Calculated properties

thermally activated ALD of MoSi2 on the silicon-terminated (10-11) plane of its hexagonal form, dosing MoO2Cl2 and then SiH3Cl, doses: 10 Pa for 2 s then 100 Pa for 10 s, with 5 s purges by a mean-field microkinetic model on RPBE//rev-vdW-DF2 (worse than guessing on published processes) (remark: this model missed its lab check; some by-products' volatility is assumed; saturation is unsure, as dense layers rebuild the surface; no growth of MoSi2, with solid SiO2 favoured; that may be false, as this functional puts deposition too far uphill) → net growth per cycle (GPC) of Si at 200 °C 0.0086 atoms/nm²
thermal (non-plasma) ALD of TiSi2 on the Si/Ti-terminated C54-TiSi2(131) surface (lattice axes a < b < c), Ti(CH3)Cl3 first, then SiH2I2, doses: 10 Pa for 2 s then 100 Pa for 10 s, with 5 s purges by a mean-field microkinetic model on optB88-vdW//rev-vdW-DF2 (worse than guessing on published processes) (remark: this model missed its lab check; growth from the precursor alone may be false; the model has no sink for the precursor's carbon, so any that stays limits growth; saturation is unsure, as dense layers rebuild the surface; self-limited growth, with solid C favoured) → net growth per cycle (GPC) of Si at 400 °C 0.36 atoms/nm², net growth per cycle (GPC) of Ti at 400 °C 0.18 atoms/nm²
thermal ALD, film: Ti5Si3, starting surface: Ti5Si3(0001), mixed Si/Ti termination, pulse sequence: TiCl4, SiH2I2, doses: 10 Pa for 2 s then 100 Pa for 10 s, with 5 s purges by a mean-field microkinetic model on RPBE//rev-vdW-DF2 (worse than guessing on published processes) (remark: this model missed its lab check; some by-products' volatility is assumed; etching; that may be false, as this functional puts deposition too far uphill; etching may be this functional's error) → net growth per cycle (GPC) of Si at 200 °C -0.14 atoms/nm², net growth per cycle (GPC) of Ti at 200 °C -0.23 atoms/nm²
thermal ALD of ZrSi2 on Si-terminated ZrSi2(021) (axes c < a < b) from Zr(N(CH3)2)3Cp, then SiCl4, then H2, doses: 10 Pa for 2 s then 100 Pa for 10 s then 100 Pa for 10 s, with 5 s purges by a mean-field microkinetic model on optB88-vdW//rev-vdW-DF2 (worse than guessing on published processes) (remark: this model missed its lab check; the model has no sink for the precursor's carbon, so any that stays limits growth; no growth of ZrSi2, with solid Si3N4 favoured; that may be false, as this functional puts deposition too far uphill) → net growth per cycle (GPC) of Si at 400 °C 0.00 atoms/nm², net growth per cycle (GPC) of Zr at 400 °C 0.00 atoms/nm²
ABC-type TiI4/Si2Cl6/H2 thermal ALD process for TiSi on Si-terminated TiSi(210) (axes b < c < a), doses: 10 Pa for 2 s then 100 Pa for 10 s then 100 Pa for 10 s, with 5 s purges by a mean-field microkinetic model on RPBE//rev-vdW-DF2 (worse than guessing on published processes) (remark: this model missed its lab check; some by-products' volatility is assumed; etching; that may be false, as this functional puts deposition too far uphill; etching may be this functional's error) → net growth per cycle (GPC) of Si at 400 °C -0.42 atoms/nm², net growth per cycle (GPC) of Ti at 400 °C -0.42 atoms/nm²
IrSi deposition on the Si-terminated (011) face of IrSi (indexed with b < a < c) by thermal ALD with successive exposures to dicarbonyl(η5-cyclopentadienyl)iridium(I) and Si3H8, doses: 10 Pa for 2 s then 100 Pa for 10 s, with 5 s purges by a mean-field microkinetic model on RPBE//rev-vdW-DF2 (worse than guessing on published processes) (remark: this model missed its lab check; growth from the precursor alone may be false; the precursor already loosens a ligand as it lands; the model has no sink for the precursor's carbon, so any that stays limits growth; no growth of IrSi; that may be false, as this functional puts deposition too far uphill) → net growth per cycle (GPC) of Si at 200 °C 0.0055 atoms/nm²
thermal ALD of TaSi2 on Si-terminated TaSi2(10-12) from TaCl5, then SiCl4, then H2, doses: 10 Pa for 2 s then 100 Pa for 10 s then 100 Pa for 10 s, with 5 s purges by a mean-field microkinetic model on optB88-vdW//rev-vdW-DF2 (worse than guessing on published processes) (remark: this model missed its lab check; some by-products' volatility is assumed; no growth of TaSi2; that may be false, as this functional puts deposition too far uphill) → net growth per cycle (GPC) of Si at 100 °C -0.0079 atoms/nm², net growth per cycle (GPC) of Ta at 100 °C 0.00 atoms/nm², net growth per cycle (GPC) of Si at 300 °C -0.052 atoms/nm², net growth per cycle (GPC) of Ta at 300 °C -0.026 atoms/nm²